Q: What does DFT-PBEsol give for Sc(i)⁰ in Sc8Se (P-62m) (27-atom simulation cell)?
A: The near-Fermi-level density of states (DOS, window half-width ≈ 0.4 eV) is 1.267 states/eV per atom.

Task: estimate the r²SCAN+rVV10 result for Fe4ZrSi2 (P4_2/mnm).
Answer: near-Fermi-level density of states (DOS, window half-width ≈ 0.4 eV) 0.648 states/eV per atom, spin polarization near the Fermi level -21.09 % and maximum local spin moment 2.455 Bohr magnetons

Task: estimate the HSE12s result for PtPd4Se8 (R-3m).
Answer: near-Fermi-level density of states (DOS, window half-width ≈ 0.4 eV) 0.233 states/eV per atom

Q: What does DFT-HSE06 give for Ti(Pd) (site 1 of 2) in TiAl3-type Pd3Ta (1-in-27 replacement)?
A: The near-Fermi-level density of states (DOS, window half-width ≈ 0.4 eV) is 0.304 states/eV per atom.

Task: estimate the AM05 result for Pt(Ir) (next to 1 Co and 6 La) in AuCoIr2La6 (R3) (1-in-6 replacement).
Answer: near-Fermi-level density of states (DOS, window half-width ≈ 0.4 eV) 0.847 states/eV per atom

Q: What does DFT-PBEsol give for Cu(Ta) (site 2 of 2) in IrTa (Pmma) (1-in-12 replacement)?
A: The near-Fermi-level density of states (DOS, window half-width ≈ 0.4 eV) is 0.708 states/eV per atom.

Task: estimate the DFT-HSE06 result for Al4Zn3MgBa2 (P-4m2).
Answer: near-Fermi-level density of states (DOS, window half-width ≈ 0.4 eV) 0.434 states/eV per atom

Task: estimate the HSE03 result for Sb substituting for Te (site 2 of 3) in Hf2STe3 (Pm) (1 in 12).
Answer: near-Fermi-level density of states (DOS, window half-width ≈ 0.4 eV) 0.200 states/eV per atom

Task: estimate the HSE12 result for Ru2PdNiGe4 (Pm).
Answer: near-Fermi-level density of states (DOS, window half-width ≈ 0.4 eV) 0.170 states/eV per atom

Task: estimate the r²SCAN-L result for V(Se)⁰ (site 4 of 4) in Ti5NaSe8 (C2/m) (28-atom simulation cell).
Answer: near-Fermi-level density of states (DOS, window half-width ≈ 0.4 eV) 0.759 states/eV per atom

Task: estimate the DFT-r2SCAN result for Rh3IrRu2Zr2 (Fmmm).
Answer: near-Fermi-level density of states (DOS, window half-width ≈ 0.4 eV) 0.930 states/eV per atom and enthalpy of mixing ΔH_mix from the P4/mmm end members ZrRuIr2 and ZrRuRh2 -3.030 meV atom⁻¹

Task: estimate the DFT-HSE06 result for Lu(Sr) in Cu2SrO3 (Cmmm) (1-in-6 replacement).
Answer: near-Fermi-level density of states (DOS, window half-width ≈ 0.4 eV) 0.259 states/eV per atom

Q: What does DFT-r2SCAN give for AlTi2 (P6_3/mmc)?
A: The near-Fermi-level density of states (DOS, window half-width ≈ 0.4 eV) is 0.986 states/eV per atom.

Task: estimate the DFT-r2SCAN result for As(Ge) (4-fold site) in Pt2YGe2 (Cmme) (1-in-12 replacement).
Answer: near-Fermi-level density of states (DOS, window half-width ≈ 0.4 eV) 0.468 states/eV per atom

Task: estimate the optB86b-vdW result for TiNbMoGa (P4mm).
Answer: near-Fermi-level density of states (DOS, window half-width ≈ 0.4 eV) 0.542 states/eV per atom

Q: What does r²SCAN+D3(BJ)-ATM give for P(Te) (next to 3 Re) in Re3TaS4Te4 (R3m) (1-in-16 replacement)?
A: The near-Fermi-level density of states (DOS, window half-width ≈ 0.4 eV) is 0.379 states/eV per atom.

Task: estimate the DFT-PBEsol result for V(Hf)⁰ in SnPd9Hf2 (P4/mmm) (24-atom simulation cell).
Answer: near-Fermi-level density of states (DOS, window half-width ≈ 0.4 eV) 0.614 states/eV per atom

Task: estimate the DFT-PBEsol result for Ni3Pd3Co2 (Cm).
Answer: near-Fermi-level density of states (DOS, window half-width ≈ 0.4 eV) 1.253 states/eV per atom, spin polarization near the Fermi level -63.41 % and maximum local spin moment 1.876 Bohr magnetons

Task: estimate the DFT-HSE06 result for Ga(Al) in AlY3C3 (Pmma) (1-in-4 replacement).
Answer: near-Fermi-level density of states (DOS, window half-width ≈ 0.4 eV) 0.246 states/eV per atom

Q: What does r²SCAN+SOC give for Si(Sb) in In5NAs3Sb (R3m) (1-in-4 replacement) (remark: doubtful)?
A: The near-Fermi-level density of states (DOS, window half-width ≈ 0.4 eV) is 0.126 states/eV per atom.

Q: What does DFT-HSE06 give for Cl(O) in spinel VMg2O4 (6.25% Cl doping) (remark: doubtful: the cells may differ in a second way, such as a distortion that only some of them made, so their differences needn't come from the stated change)?
A: The near-Fermi-level density of states (DOS, window half-width ≈ 0.4 eV) is 0.000 states/eV per atom.

Q: What does revTPSS give for Re(Si) in α-FeSi2 (1-in-16 replacement)?
A: The near-Fermi-level density of states (DOS, window half-width ≈ 0.4 eV) is 0.453 states/eV per atom.

Task: estimate the HSE12 result for Nb3Sr4O10 (I4/mmm).
Answer: near-Fermi-level density of states (DOS, window half-width ≈ 0.4 eV) 0.174 states/eV per atom

Q: What does DFT-HSE06 give for O(i)⁰ in Zn6Pt5 (Immm) (33-atom simulation cell)?
A: The near-Fermi-level density of states (DOS, window half-width ≈ 0.4 eV) is 0.198 states/eV per atom.